First-principles data

We ran r2SCAN+U and HSE06 on InMnTeO6 (Pc, No. 7) (remark: signs depend on the cell's orientation) and found that its piezoelectric constant e11 is -0.10 C/m2, its piezoelectric constant e12 is 0.04 C/m2, its piezoelectric constant e13 is -0.17 C/m2, its piezoelectric constant e15 is -0.15 C/m2, its piezoelectric constant e24 is -0.10 C/m2 and its piezoelectric constant e26 is -0.32 C/m2.